Cu [Fm-3m], Ag_Cu + C_i defect complex, supercell with 108 lattice sites; r2SCAN (remark: not checked against measurements); E_bind for the most energetically favourable geometry found (positive if bound) 0.090 eV